First-principles data

A-type lanthanum sesquioxide, substitutional scandium on the lanthanum site (Sc<sub>La</sub>), charge -1, spin 1/2, about Cs symmetry, nucleus: La with 7 O at 2.36 to 2.84 Å, 5.34 Å from the atom with the most spin by DFT-HSE06 (remark: hardly checked against measurements for such a metal; the cell is far too small for this state; the orbital term is left out, and may be large; the isotropic part lacks core polarization) => smallest-magnitude principal value of the HFC tensor A(¹³⁹La) -3.28 MHz, ¹³⁹La A-tensor principal component (intermediate in magnitude) -13.1 MHz, ¹³⁹La A-tensor principal component (largest in magnitude) -14.8 MHz